Task: estimate the r2SCAN+rVV10 result for a Ga atom (bonded to 3 C, and to N of the surface) of intact adsorbed GaEt3 on bare TiN(100) surface (surface coverage 0.86 nm⁻²).
Answer: smallest bond length d(Ga–C) 2.00 Å, maximum bond distance r_max(Ga–C) 2.04 Å, adsorbate–surface Ga–N bond length 2.11 Å and z coordinate relative to the highest non-hydrogen atom of the slab without adsorbate 2.2 Å

Q: What does rev-vdW-DF2 give for CH3CH adsorbed on Si-terminated CoSi2(111)?
A: The minimum adsorbate–surface C–Si distance is 1.85 Å, the minimum adsorbate–surface C–Co distance is 2.11 Å, the C-H bond length of the adsorbed species is 1.10 Å and the adsorbate C–C bond length is 1.51 Å.

Task: estimate the RPBE ΔSCF on r2SCAN+rVV10 geometries result for a Mo atom (in ClMoO2; bonded to 2 O and Cl, and to 2 Pt of the surface) of the adsorbed product of the step MoO2Cl2 → MoO2Cl* + Cl* on bare Pt(111) (coverage 0.94 per nm²) (remark: not checked against measurements; the program warned about the relaxation's electronic state; the product may have lower forms; less sure for a transition metal in a compound).
Answer: binding-energy shift ΔE_B of the Mo 3d5/2 level from that of Mo bound to 2 O and 2 Cl in gaseous MoO₂Cl₂ after addition of the adsorbate-free surface's work function φ -3.93 eV

Task: estimate the r2SCAN meta-GGA result for an O atom (bonded to 1 In and 2 Ga; 3.98 Å from the defect) at interstitial H (charge -1; as a hydroxyl; nearest metals In at 2.4 Å, In at 2.5 Å, Ga at 2.8 Å, In at 2.9 Å and In at 3.0 Å) in amorphous indium-gallium oxide (1:1 In:Ga) (remark: not checked against measurements; a learned potential made the glass; it may ionize in a larger cell; metals trap two of the electrons, and in HSE06 such forms are almost never as stable as charge +1; includes a lasting rearrangement of the glass; without the cell's charged background, about 0.2 eV higher per unit of positive charge; with the core hole its sign may differ).
Answer: O 1s BE shift (initial state only) vs. mean O BE of the defect-free film 0.06 eV and initial-state O 1s core-level binding energy shift relative to the same atom in the defect-free structure -0.32 eV

Task: estimate the HSE06 (relaxed in HSE06) result for Cl on O's site in amorphous In-Zn oxide (In:Zn = 1:2) (at an O site originally bonded to Zn at 1.87 Å, Zn at 1.89 Å, In at 2.13 Å) (remark: a learned potential made the glass; not checked against measurements; one site in one model; includes a lasting rearrangement of the glass).
Answer: E_c − ε(-1/+1) -0.96 eV

Task: estimate the r2SCAN+rVV10//rev-vdW-DF2 result for the dissociation of adsorbed Ru(CO)₃ into adsorbed Ru(CO)₂ and CO on the Al-terminated RuAl(100) surface (remark: this method puts whole depositions too far uphill).
Answer: Δ_rE for separately adsorbed species 1.18 eV

Q: What does r2SCAN meta-GGA give for a Zn atom (bonded to 4 O; 3.93 Å from the defect) at an O vacancy holding one H (charge -1; as H on metal; the missing O was bonded to 4 Zn; nearest metals Zn at 1.5 Å, Zn at 1.7 Å, In at 2.1 Å, Zn at 2.7 Å and Zn at 3.3 Å) in amorphous 1:1:4 indium-gallium-zinc oxide (remark: not checked against measurements; a learned potential made the glass; it may ionize in a larger cell; metals trap two of the electrons, and in HSE06 such forms are almost never as stable as charge +1; without the cell's charged background, about 0.2 eV higher per unit of positive charge; with the core hole its sign may differ)?
A: The Zn 1s BE shift (initial state only) vs. mean Zn BE of the defect-free film is 0.03 eV and the initial-state Zn 1s core-level binding energy shift relative to the same atom in the defect-free structure is 0.08 eV.

Q: What does DFT (PBEsol) give for Inᵢ diffusion in α-Al₂O₃ (#167) (path: the lowest for long-range travel along one line, charge +1) (remark: a rival form or path lies close; not checked against measurements)?
A: The lowest principal value of the elastic dipole difference, saddle point minus orientation-averaged ground state (positive = expansive) is -12.4 eV, the intermediate principal component of the activation elastic dipole, saddle point minus orientation-averaged ground state (positive if it expands the crystal) is 4.3 eV and the largest eigenvalue of ΔP_ij = P_ij(saddle) − ⟨P_ij(ground state)⟩ averaged over orientations (positive for lattice expansion) is 21.1 eV.

Q: What does PBEsol (partly with r2SCAN force constants) + T-matrix and Boltzmann transport give for sulfur on the oxygen site (SO) in ZnInGaO₄ (#160) (1×10²⁰ cm⁻³ neutral defects on Ga1Zn3-coordinated oxygen sites of the ordered structure) (remark: the same calculation in r2SCAN missed its lab check; the real, disordered material conducts heat much less well)?
A: The mean phonon-defect scattering rate τ⁻¹ at a frequency of 0.5 THz is 0.0059 ns⁻¹, the mean phonon-defect scattering rate τ⁻¹ at a frequency of 1 THz is 0.12 ns⁻¹, the mean phonon-defect scattering rate τ⁻¹ at a frequency of 1.5 THz is 1.0 ns⁻¹, the mean phonon-defect scattering rate τ⁻¹ at a frequency of 2 THz is 11 ns⁻¹, the mean phonon-defect scattering rate τ⁻¹ at a frequency of 3 THz is 54 ns⁻¹ and the mean phonon-defect scattering rate τ⁻¹ at a frequency of 4 THz is 43 ns⁻¹.

Q: What does a collision-limit estimate on ωB97M(2)//PBE0-D3(BJ) give for the gas-phase reaction Hf(NMe2)3(hmds) → Hf(NMe2)3 + hmds (hmds: bis(trimethylsilyl)amido) (remark: not checked against measurements)?
A: The upper limit of log10 k∞ (k∞ in s⁻¹) at 200 °C is -33.1, the upper limit of log10 k∞ (k∞ in s⁻¹) at 300 °C is -23.5 and the upper limit of log10 k∞ (k∞ in s⁻¹) at 400 °C is -16.8.

Task: estimate the ωB97M-V//ωB97X-D3(BJ) result for the gas-phase dissociation SnF4(PMe3)⁻ → SnF3(PMe3) + F⁻ (remark: not checked against measurements).
Answer: fragmentation energy at 0 K 2.86 eV

Q: What does DD-r2SCAN give for Ge on Si's site next to a vacancy of N in β-Si3N4 (P63/m) (on the N site with 3 Si neighbours at a mean 1.74 Å, net spin 1 μB at charge -2 and 0 μB at charge -3, in a metastable form at charge -2) (remark: it has rearranged away from the named sites; such values missed their lab check)?
A: The FWHM at 0 K of the luminescence from electron capture by a centre of charge -2 is 0.56 eV.

Task: estimate the TASK on r2SCAN geometries result for monoclinic Ga₂O₃ (β phase, C2/m) with a substitutional Mo density of 9.5×10²⁰/cm³ (2.5% of the Ga lattice sites) (neutral dopants periodically arranged on sites with 6-fold oxygen coordination, undoped lattice constants from r2SCAN, SOC omitted) (remark: not checked against measurements).
Answer: CB group velocity divided by that of the pristine host, corrected for supercell folding and taken at the level one electron per impurity atom would reach 0.99, spectral weight retained by the unfolded CB at the energy that one electron per dopant would fill it to 98 %, Mo character of the conduction band at the Fermi level corresponding to one electron per dopant 0.5 % and wavefunction weight of the undoped conduction band on the replaced atom, at the nominal Fermi level for one electron per impurity atom 1.3 %

Task: estimate the ωB97M-V/SMD//B3LYP-D4 result for the second transition state in the aqueous oxidation of the Si-Si bond of SiF3-SiH3 (a cluster model of silicon) by H2O2 (3 further explicit waters, etchant at 1 mol/L, multistep oxidation; at this point: H transfer).
Answer: Wiberg bond index of the Si–Si bond to the leaving group 0.90, IAO charge on the central Si atom 1.64 e and partial charge on the leaving silicon from intrinsic atomic orbital analysis 0.31 e

Q: What does DD-PBE0 + transition-state theory with r2SCAN prefactors give for oxygen vacancy in amorphous indium–gallium–zinc oxide (In:Ga:Zn atomic ratio 2:1:1) (171-atom supercell, sample 5) (remark: a learned potential made the glass; not checked against measurements)?
A: The E_a(D) of the defect (q = +2, 100–400 °C) is 1.50 eV and the log10 D_0 (cm²/s), q = +2, 100–400 °C is -1.4.

Task: estimate the r2SCAN+rVV10 result for Mo(NtBu)2(NMe2)2 adsorbed on Ru(0001), with a full layer of H in fcc hollows (molecular adsorption, coverage 0.63 nm⁻²) (remark: at best metastable, as a reacted form is lower in r2SCAN+rVV10).
Answer: adsorption-induced deformation energy of the surface 0.01 eV, deformation energy of the adsorbate 0.27 eV, interaction energy of the deformed adsorbate and surface -1.39 eV and ΔE_c,nl on adsorption (nonlocal dispersion term) -1.02 eV

Task: estimate the r2SCAN meta-GGA result for LaRh₃Si₂ (#74) (DFT-r2SCAN optimised structure, c_0 < a_0 < b_0).
Answer: ballistic conductance per unit area across the (001) plane 0.138 ×10¹⁵ S/m², ballistic conductance per unit area across the (100) plane 0.227 ×10¹⁵ S/m², ballistic conductance per unit area across the (010) plane 0.169 ×10¹⁵ S/m², ballistic conductance per unit area across the (110) plane 0.221 ×10¹⁵ S/m², ballistic conductance per unit area across the (101) plane 0.190 ×10¹⁵ S/m² and ballistic conductance per unit area across the (011) plane 0.150 ×10¹⁵ S/m²

Task: estimate the r2SCAN + Boltzmann transport with electron-phonon scattering result for rocksalt HfN (#225) (remark: this method missed its lab check on Hall coefficients for a constant mean free path).
Answer: low-field Hall coefficient R_0 at T = 295 K -1.34 ×10⁻¹⁰ m³/C and 295 K carrier Hall mobility (phonon scattering only) 8.8 cm²/(V s)

Task: estimate the r2SCAN+rVV10 result for the Ruddlesden-Popper phase Sr₂HfO₄ ((001)-oriented film, -2% in-plane biaxial strain, Pbca phase, ideal RP cell axes, a ≤ b) (remark: not checked against measurements).
Answer: unit-cell dimension a 4.021 Å, lattice constant b 4.021 Å, cell length c 12.944 Å, V/Z 104.63 Å3 and avg. ∠M–X–M (X = anion linking MX₆ octahedra) 157.5 °

Task: estimate the PW6B95-D3(BJ)//ωB97X-D3(BJ) result for gaseous Mo(SiH3O)(OH)F2 (remark: the singlet is spin-contaminated, so the true gap may be twice this).
Answer: singlet energy relative to the triplet 30.6 kJ/mol

Q: What does DD-r2SCAN give for an oxygen interstitial (Oᵢ) in HfO₂ (#29) (minimum-energy configuration at every charge state) (remark: not checked against measurements)?
A: The relaxation volume ΔV_rel of the -2 charge state, Fermi energy at the valence band edge is 7.6 Å3, the ΔV_rel (q = -2, E_F = E_C) is 4.0 Å3, the formation energy shift per percent of tensile biaxial (001) strain, q = -2, at E_F = E_V is -19 meV/% and the linear coefficient of E_f(ε) for uniaxial stress in the [100] direction, ε > 0 in tension, charge state -2, ε_F at the VBM is 33 meV/%.

Q: What does r2SCAN+rVV10 give for the band of the rock of SiH3 bonded to C (the higher in wavenumber of 2 such; 2 modes per cell) at the reacting site after the step SiH4(g) → SiH3* + H* (at the two atoms of one dimer (bare Si and bare C)) on clean Si(001)-2×1 (2.4 nm² cell) (remark: the structure has an imaginary mode, so may not be a minimum; the product may have lower forms)?
A: The fraction of the band's vibrational character from the assigned motion is 47 %.

Task: estimate the binary-encounter-Bethe (BEB) theory on Hartree-Fock orbitals with an ωB97M-V threshold result for gaseous Sn(SiH3)2 (name: bis(silyl)tin) (remark: not checked against measurements).
Answer: σ_max (total electron-impact ionization) 14.1 Å² and electron energy E_max at peak ionization cross section 52 eV

Task: estimate the r2SCAN meta-GGA result for a vacant phosphorus site (VP) in zincblende GaP (#216) (minimum-energy configuration at every charge state) (remark: not checked against measurements).
Answer: lowest principal value of the elastic dipole tensor for q = -1, E_F = E_VBM (positive = expansive) -16.3 eV, intermediate principal value of the elastic dipole tensor (positive = expansive) for charge state -1, Fermi level at the VBM -16.3 eV and largest principal value of the elastic dipole tensor in charge state -1 with the Fermi level at the VBM (positive for lattice expansion) -0.7 eV

Q: What does r2SCAN meta-GGA give for an O atom (bonded to 1 In, 1 Ga and 2 Zn; 3.69 Å from the defect) at an O vacancy holding one H (charge -1; as H on metal; the missing O was bonded to 1 In, 1 Ga and 2 Zn; nearest metals Ga at 1.5 Å, Zn at 1.9 Å, Zn at 2.6 Å, In at 2.7 Å and Ga at 3.6 Å) in amorphous 1:3:2 indium-gallium-zinc oxide (remark: such values missed their lab check; a learned potential made the glass; it may ionize in a larger cell; metals trap two of the electrons, and in HSE06 such forms are almost never as stable as charge +1; the sign means little, as η is near 1)?
A: The ¹⁷O quadrupolar coupling constant C_Q is 3.16 MHz and the asymmetry parameter η of the electric field gradient tensor is 0.92.

Q: What does CCSD(T)//ωB97X-D3(BJ) give for the gas-phase dissociative ionization e⁻ + ZrMeCl2 → ZrCl2 + CH3⁺ + 2 e⁻ (remark: not checked against measurements)?
A: The 0 K thermochemical threshold energy is 12.97 eV.

Task: estimate the HSE06 hybrid DFT result for a lanthanum–oxygen divacancy (VLa–VO) in hexagonal La₂O₃ (charge -2, spin 1/2, on the O site with 4 La at a mean 2.39 Å, about Cs symmetry, nucleus: O with 4 La at 2.34 to 2.42 Å, 2.34 Å from the atom with the most spin, mean of 2 alike).
Answer: principal component of A(¹⁷O) with the smallest absolute value -1.59 MHz, ¹⁷O A-tensor eigenvalue of intermediate magnitude -1.85 MHz, principal component of A(¹⁷O) with the largest absolute value -6.40 MHz and A_iso^core(¹⁷O) 0.47 MHz

Task: estimate the harmonic transition-state theory on rev-vdW-DF2 result for CF₃C(O)₂CHC(O)O* dissociation into CF₃C(O)O* and CHC(O)O* on Cu(111) (remark: this method missed its lab check on barriers).
Answer: log10 of the forward rate constant in s⁻¹ at 200 °C 7.1, log10 of the forward rate constant in s⁻¹ at 300 °C 8.3, log10 of the forward rate constant in s⁻¹ at 400 °C 9.1 and lg(k_rev/s⁻¹) at 300 °C, site-normalised, unit coverages 2.8

Task: estimate the r2SCAN+rVV10 result for one H2O molecule in glassy HfAl₂O₅ (lowest-energy site in one cell, centered 2.26 Å from the nearest atom of the pristine glass, shortest contact H–O 1.36 Å) (remark: not checked against measurements; a learned potential made the glass; for the intact gas, which may also react with the glass).
Answer: incorporation energy E_inc (free-gas reference, negative means bound) -0.56 eV and zero-point correction to the dissolution energy 0.08 eV

Task: estimate the r2SCAN+rVV10 result for wurtzite AlN with Mg on 16.7% of the cation sites and Ti on 16.7% of the cation sites ((0001) film at +2% biaxial strain, one quasi-random Al32Mg8Ti8N48 cell) (remark: the same calculation in HSE06 missed its lab check).
Answer: computed E_gap (counting any defect levels) 1.79 eV

Q: What does ωB97M-V//r2SCAN+rVV10 with a CCSD(T) cluster correction give for the reaction O-InMe2* + NH3 → O-InMe(NH2)* + CH4 (co-reactant's ligand exchange; following O-H* + InMe3 → O-InMe2* + CH4; the grafted In is bonded to one O and one OH of the surface) on hydroxylated α-cristobalite SiO₂(101) with 4.9 single silanols per nm² (in-plane supercell area 1.63 nm²) (remark: not checked against measurements)?
A: The energy of adsorption before reaction, with negative values for bound states is -0.84 eV, the reaction energy ΔE, separated reactants → separated products is -0.59 eV, the reaction energy excluding product desorption (separated reactants to adsorbed products) is -0.75 eV and the desorption energy of the gas-phase product is 0.17 eV.

Task: estimate the ωB97M-V/SMD//B3LYP-D4 result for Si(SiH₃)₃-Cl + H2O (aqueous Si-Cl cleavage assisted by NH₃, cluster model of halogen-etched Si) (3 added explicit waters, c(etchant) = 1 mol/L, along the associative path) (remark: this method missed its lab check; no saddle was found, so a constrained structure stands in for it).
Answer: relative electronic energy of TS1 (Si–O bond forming, separated reactants = 0) -30.4 kJ/mol